Calculated properties

transition-state theory on ωB97M-V//r2SCAN+rVV10 run on a-Si3N4 with 4.3 NH2/nm² and 4.3 NH/nm², octylphosphonic acid adsorbed, lateral cell area: 2.33 nm² (remark: not checked against measurements; one patch of a glass that a learned potential made; the slab has a lower form) finished: Arrhenius activation energy of molecular desorption (250 °C) = 1.81 eV, log10 of the rate constant of molecular desorption in s⁻¹ (150 °C) = 0.5, log10 of the rate constant of molecular desorption in s⁻¹ (250 °C) = 4.6, log10 of the rate constant of molecular desorption in s⁻¹ (350 °C) = 7.4, log10 of the rate constant of molecular desorption in s⁻¹ (450 °C) = 9.4
r2SCAN run on amorphous InGaZnO4 with a low mass density of 5.53 g cm⁻³, H atom (neighbours In at 1.93 Å (which has 5 O), In at 2.04 Å (5 O); nearest O at 2.60 and 2.78 Å) at interstitial H (charge -1; as H on metal; nearest metals In at 1.9 Å, In at 2.0 Å, In at 3.6 Å, In at 3.7 Å and In at 3.7 Å) (remark: such values missed their lab check, which had only other elements; a learned potential made the glass; usually not the lowest form at this charge; the sign means little, as η is near 1) finished: quadrupole coupling C_Q of ²H = -0.029 MHz, field-gradient asymmetry η = 0.99
r2SCAN-D4//ωB97X-D3(BJ) run on gaseous RhCl2, name: rhodium dichloride (remark: not checked against measurements; a ground state's spin is unsure) finished: adiabatic ionization energy = 9.68 eV
RPBE//r2SCAN+rVV10 run on Ni(100) slab, initially bare, with N surface coverage of 4.2 atoms per square nanometre, reaction N(g) → N(surface), lateral cell area of 0.96 nm² (remark: r2SCAN+rVV10 missed its lab check; its electronic state is in doubt) finished: mean reaction energy (from zero up to this coverage) = -5.63 eV
ωB97M-V//ωB97X-D3(BJ) run on the gas-phase dissociation VMe2⁻ → VMe + CH3⁻ (remark: not checked against measurements) finished: dissociation energy at 0 K = 2.98 eV
DD-PBE0 on HSE06 geometries run on α-Al2O3 (space group R-3c), Si on Al's site next to a vacancy of Al, charge -1, spin 1/2, about C1 symmetry, nucleus: O with 3 Al at 1.77 to 1.84 Å, 2.7 Å from the atom with the most spin finished: isotropic ¹⁷O hyperfine coupling a = -4.78 MHz, axial ¹⁷O hyperfine coupling b (A∥ = a + 2b) = -3.99 MHz, quadrupole coupling eQVzz/h of ¹⁷O = 3.97 MHz, net spin on the atom (in its Voronoi cell) = 0.020 electrons
r2SCAN ΔSCF run on silicon, N_Si–H_i, charge 0, atom: Si with 1 N at 1.83 Å and 3 Si at 2.34 to 2.44 Å, 1.8 Å from the defect (remark: such values missed their lab check; one k-point can split like atoms by about 0.3 eV; the frozen core may make Si's shifts 10 to 20% too large) finished: core-level Si 2p binding-energy shift (relative to the perfect crystal) = 0.95 eV, initial-state part of the Si 2p shift (relative to the perfect crystal) = 0.87 eV, final-state (screening) part of the Si 2p shift (relative to the perfect crystal) = 0.08 eV
HSE06 on r2SCAN geometries run on amorphous In-Zn-O with In:Zn = 1:3, O atom (bonded to 4 Zn; 3.09 Å from the defect) at an O vacancy holding one H (charge +1; as H on metal; the missing O was bonded to 2 In and 1 Zn; nearest metals Zn at 1.8 Å, In at 2.1 Å, Zn at 2.7 Å, In at 2.7 Å and Zn at 2.9 Å) (remark: such values missed their lab check; a learned potential made the glass; includes a lasting rearrangement of the glass) finished: quadrupole coupling C_Q of ¹⁷O = 1.28 MHz
harmonic transition-state theory on optB88-vdW//rev-vdW-DF2 run on the reaction Al(CH3)2Cl* → Al(CH3)Cl* + CH3* on Cu(111) (remark: the same calculation in rev-vdW-DF2 missed its lab check on barriers) finished: log10 of the forward rate constant in s⁻¹ (200 °C) = 7.1, log10 of the forward rate constant in s⁻¹ (300 °C) = 8.1, log10 of the forward rate constant in s⁻¹ (400 °C) = 8.8, log10 of the backward rate constant in s⁻¹ (300 °C, per site at unit coverages) = 11.2, log10 of the reaction probability per collision from the gas (300 °C) = -0.2
LAK on r2SCAN geometries run on amorphous mixed oxide of indium, gallium and zinc in the atomic proportions 3:1:1, In atom (bonded to 6 O; 3.26 Å from the defect) at interstitial H (charge -1; as H on metal; nearest metals Ga at 1.7 Å, In at 1.8 Å, Zn at 2.7 Å, In at 3.2 Å and In at 3.3 Å) (remark: such values missed their lab check, which had only other elements; a learned potential made the glass; usually not the lowest form at this charge) finished: quadrupole coupling C_Q of ¹¹⁵In = 195 MHz
B2GP-PLYP-D3(BJ)//ωB97X-D3(BJ) run on gaseous GeFCl3, name: trichlorofluorogermane finished: vertical ionization energy = 12.14 eV
PBEsol on HSE06 geometries run on monoclinic ZrO2 (space group P21/c), interstitial C, charge +3, spin 1/2, about C1 symmetry, nucleus: O with 1 C at 1.39 Å and 3 Zr at 2.26 to 2.32 Å, 1.39 Å from the atom with the most spin (remark: this charge is never the stable one) finished: isotropic ¹⁷O hyperfine coupling a = -19.4 MHz, axial ¹⁷O hyperfine coupling b (A∥ = a + 2b) = -12.5 MHz, quadrupole coupling eQVzz/h of ¹⁷O = -7.03 MHz, net spin on the atom (in its Voronoi cell) = 0.074 electrons
PBEsol ΔSCF on r2SCAN+rVV10 geometries run on GaN(10-10) with 1 ML of NH2 on Ga and 1 ML of H on N (1 ML = one per top-layer atom of that element), surface N atom (bonded to H and 3 Ga; donating an H bond to N; 1.8 Å below the surface's top heavy atom; one of 6 alike) (remark: its lab check passed, but had no case like this) finished: core-level N 1s binding energy (from the vacuum level, calibrated to one measured line) = 402.04 eV, core-level N 1s binding-energy shift (relative to the substrate's own line) = 0.80 eV
r2SCAN run on lanthanum-doped wurtzite AlN (8.33% of cation sites), (0001) film, equibiaxial strain 0%, one SQS realization, cell contents Al44La4N48 (remark: the same calculation in r2SCAN+rVV10 missed its lab check) finished: optical permittivity perpendicular to c = 4.65, optical permittivity along c = 4.80
r2SCAN+rVV10 on rescaled r2SCAN geometries run on Rh (space group Fm-3m), I trapped at a vacancy, I next to 12 Rh (remark: not checked against measurements; the small cell strains the interstitial, raising its energy) finished: binding energy of interstitial I to the vacancy (positive if they attract, without zero-point energy) = 8.20 eV, binding energy of interstitial I to the vacancy (positive if they attract, with zero-point energy from r2SCAN) = 8.22 eV
r2SCAN+rVV10 run on short-circuited Ru(0001)/Hf0.5Zr0.5O2(111)/Ru(0001) capacitor with a polar Pca2_1 film, 6 cation planes thick, ordered alloy, hcp Ru strained to fit the film, abrupt single-domain model, polarization counted from cubic fluorite, with 1/2 O added and 1/2 H added for each outermost cation at its top interface, polarized toward the top interface (remark: not checked against measurements; the film became distorted at an interface; includes any change in the interface's reconstruction) finished: energy change from the stoichiometric interface (relative to O2 and H2 at 0 K, uncorrected) = -3.52 eV per OH added
rev-vdW-DF2 with spin-orbit coupling run on monolayer H-MoTe2 on a polar monolayer of α-In2Se3-type Ga2S3, 1×1 on 1×1 cells, the polar layer strained to fit, the polar layer's dipole away from H-MoTe2, which lies on its sixfold side (remark: not checked against measurements) finished: valence band offset (H-MoTe2's edge minus the polar layer's) = 1.558 eV, valence band edge of H-MoTe2 relative to the vacuum below the polar layer = -3.789 eV, conduction band offset (H-MoTe2's edge minus the polar layer's) = 0.868 eV, conduction band edge of H-MoTe2 relative to the vacuum below the polar layer = -2.753 eV
scalar-relativistic ωB97M-V run on isolated Mg⁰–Ti⁰ atom pair, head-on approach along the lowest potential curve found, at the stated c.m. energy (remark: not checked against measurements) finished: distance of closest approach (at 1000 eV) = 0.4195 Å, distance of closest approach (at 3000 eV) = 0.2638 Å
optB88-vdW on rev-vdW-DF2 geometries run on clean Mo(110), ordered monolayer of the thiol C11H22S (R-SH → RS* + ½ H2, R = undec-10-enyl), 3.58 molecules/nm², 1 per cell (remark: not checked against measurements; noisy by about 0.05 eV) finished: work function of the uncoated surface = 4.85 eV
r2SCAN run on niobium (space group No. 229), free-standing [110] nanowire (d = 0.45 nm), 4 atoms in one repeat length (remark: magnetic here, unlike the bulk, perhaps spuriously) finished: mean change in bond length on relaxing from the ideal cut = -8.1 %, largest distance between nuclei across the wire = 2.4 Å
r2SCAN+rVV10 run on SF4 adsorbed on α-cristobalite SiO2(101) with 2.4 OSiMe3 and 2.4 OH per nm², coverage 0.61 per nm², intact (remark: distant slab atoms move, so it may depend on the cell's size; one of several forms of this termination; at best metastable, as a reacted form is lower in r2SCAN+rVV10) finished: deformation energy of the surface = 0.26 eV, deformation energy of the adsorbate = 0.08 eV, interaction energy of the deformed adsorbate and surface = -0.85 eV, nonlocal dispersion term of the adsorption energy = -0.35 eV, zero-point energy change on adsorption = 0.02 eV, highest harmonic wavenumber of the adsorbate = 858 cm-1
HSE06-D3(BJ)//r2SCAN+rVV10 run on amorphous MoO3 with 4.1 OH/nm² (model of the native oxide on Mo), reaction [C6H6N]* + MoCl5 → Cl* + [C6H6N]MoCl4 at a full inhibitor layer of aniline (bound by aniline + OH* → C6H6N* + H2O; 2.7 per nm²), less one molecule per cell,, lateral cell area: 1.46 nm² (remark: not checked against measurements; one patch of a glass that a learned potential made) finished: reaction energy (from the separated reactants to the separated products) = 0.00 eV
RPBE//rev-vdW-DF2 run on the reaction CO* → C* + O* on Ni/Si-terminated NiSi(111) precovered with 13.0 Si per nm², 1.16 nm² cell (remark: the surface itself rearranges) finished: reverse activation barrier from the separately adsorbed products = 1.94 eV, energy of the transition state relative to the gas-phase reactant = 1.11 eV
r2SCAN run on amorphous In-Ga-O with In:Ga = 1:1, O atom (bonded to 1 In and 2 Ga; 3.71 Å from the defect) at an O vacancy holding one H (charge +1; as H on metal; the missing O was bonded to 1 In and 3 Ga; nearest metals Ga at 1.8 Å, In at 2.0 Å, Ga at 2.5 Å, Ga at 2.7 Å and Ga at 3.0 Å) (remark: such values missed their lab check; a learned potential made the glass) finished: quadrupole coupling C_Q of ¹⁷O = 4.02 MHz, field-gradient asymmetry η = 0.56